Simulation summary

When Pd<sub>3</sub>Bi (P6<sub>3</sub>/mmc) is calculated with r²SCAN, the interband ε2 (0.5 eV) is 47, the interband ε2 (0.75 eV) is 54, the interband ε2 (1 eV) is 38, the interband ε2 (1.25 eV) is 26, the interband ε2 (1.5 eV) is 33 and the interband ε2 (2 eV) is 23.

We ran r²SCAN on Ba<sub>2</sub>Pd<sub>6</sub>SnSb (C2/m) and found that its colour CIELAB (L*) is 76, its colour CIELAB (a*) is 2, its colour CIELAB (b*) is -3 and its colour CIELAB (C*) is 4.

When La3NiAg (C2/m) is calculated with r²SCAN, the plasma frequency is 2.23 eV, the rms Fermi velocity is 2.64 ×10⁵ m/s, the resistivity times mean free path is 28.2 ×10⁻¹⁶ Ω m², the lowest plasma frequency is 2.00 eV, the highest plasma frequency is 2.52 eV and the resistivity times mean free path along best axis is 22.3 ×10⁻¹⁶ Ω m².

When Cs2KBO3 (C2) is calculated with r²SCAN, the distance to the next valence band is 0.00 eV.

We ran r2SCAN+U on SnVF<sub>4</sub> (Cmmm) and found that its hole mass (along b) is 2.9 m_e and its hole mass (along c) is 3.4 m_e.

When NaMgAs (P4/nmm) is calculated with r²SCAN, the elastic constant (C11) is 84.4 GPa, the elastic constant (C12) is 5.0 GPa, the elastic constant (C13) is 20.4 GPa, the elastic constant (C33) is 69.0 GPa, the elastic constant (C44) is 16.9 GPa and the elastic constant (C66) is 21.6 GPa.

We ran r2SCAN+U on LiSrCoF<sub>6</sub> (P2<sub>1</sub>/c) and found that its gap slope with pressure is -20.8 meV/GPa, its theoretical gap slope with log volume is 1.18 eV, its theoretical least direct gap slope with log volume is 1.18 eV, its log moment slope with log volume is 0.01 and its hydrostatic bulk modulus is 56.5 GPa.

When Pd<sub>2</sub>AuBi (Fm-3m) is calculated with r²SCAN, the colour CIELAB (L*) is 79, the colour CIELAB (a*) is 0.00, the colour CIELAB (b*) is 3 and the colour CIELAB (C*) is 3.